First-principles data

Compound, Symmetry, Case, Method, Remark, Result
Zr3GeO, Cmcm, "(100) surface, 7.0 Å film", r2SCAN+D3(BJ), -, surface energy 2.24 J/m2
ordered Mg₀.₂Cd₀.₈O, -, "(001) thin film, roughly 9 Å in thickness, outermost Cd sites occupied by Zn", DFT (PBEsol), -, mean distance to the nearest neighbour 2.100 Å; height between the outermost atoms 6.718 Å; distance from a replaced site to the nearest atom of the rest of the film 2.006 Å
Ga₂IrZr, Cmcm, "point defect Ti_Zr, 1 of 8 replaced", r2SCAN meta-GGA, -, lattice constant a 4.225 Å; lattice constant b 9.688 Å; lattice constant c 6.445 Å; mean distance from the doped site to its 15 nearest neighbours 3.057 Å; change in volume per atom -0.768 %
Hf₃Pt₂Sc, Pmc2₁, "(1 1 0) face, 7.9 Å thick film", MS0, -, density of states within about 0.2 eV of the Fermi level 0.886 states/eV per atom
Ba₂Br₂CN₂, C2/m, "(0 1 0) face, 11.5 Å thick film", HSE06 hybrid DFT, -, surface energy 0.31 J/m2
InNi₈Sn₂, Immm, "point defect V_Ni× (11-fold site), periodic cell with 33 atoms", HSE06 hybrid DFT, -, density of states within about 0.4 eV of the Fermi level 0.511 states/eV per atom
ordered AlP₀.₅As₀.₅, I4̄2d, "(1 1 0) face, 5.9 Å thick film", r2SCAN+D3(BJ)-ATM, -, ionization potential 5.67 eV
CoRhRu, P3m1, "point defect Ru_Co×, 27-site supercell, all Δμ = 0 relative to the elemental phases", HSE06 hybrid DFT, doubtful: it includes the strain energy of another functional's geometry, formation energy 0.56 eV
Ni3Si, Pm-3m, "Rh substituting for Ni, 1 in 24", r2SCAN meta-GGA, -, lattice constant a 3.480 Å; mean distance from the doped site to its 12 nearest neighbours 2.504 Å; change in volume per atom 1.383 %
GaMgPt₅, P4/mmm, -, DFT (PBEsol), -, density of states within about 0.4 eV of the Fermi level 0.766 states/eV per atom
Co₃Ti₅, P4/mmm, "point defect W_Ti (site 1 of 3), 1 of 20 replaced", OFR2, doubtful, net spin moment of the cell 8.336 μB
Ni₉TiYZr, R3m, -, DFT (PBEsol), -, bulk modulus 186 GPa
Tl2ZnSiTe4, I-42m, "(100) surface, 4.2 Å film", HSE06 hybrid DFT, -, calculated smallest direct gap 1.234 eV
Cr4Al, I4/m, -, DFT (PBEsol), -, lattice constant a 6.388 Å; lattice constant c 2.857 Å; density 6.694 g/cm³; mean distance to the nearest neighbour 2.440 Å; shortest distance between two atoms 2.411 Å
Hg₃Se₄Te₂Zn₃, Cm, -, HSE06 hybrid DFT, -, lattice constant a 15.88 Å; lattice constant b 4.303 Å; lattice constant c 10.26 Å
RhCo4, R-3m, "(10-11) surface, 6.6 Å film", optB88-vdW, doubtful: it includes the strain energy of another functional's geometry, surface energy 2.76 J/m2